First-principles data

| compound | symmetry | functional | states at the Fermi level [per eV per atom] |
|---|---|---|---|
| Mg2Pd9Au | P4/mmm | r2SCAN | 0.89 |
| Zr2Nb2Pd | I4/mmm | r2SCAN | 0.87 |
| Ga1 Hf2 In4 | P4/mbm, No. 127 | r2SCAN | 0.39 |
| Am3O3S | R-3 | r2SCAN | 0.85 |
| Ag3 In2 Y4 | C2/m, No. 12 | r2SCAN | 0.61 |
| Ba2 Mg2 Pd1 | C2/c, No. 15 | r2SCAN | 0.70 |
| Ru1 Se6 Ti3 | R-3, No. 148 | r2SCAN | 0.53 |
| Sb1 Se1 Zr1 | Immm, No. 71 | r2SCAN | 0.17 |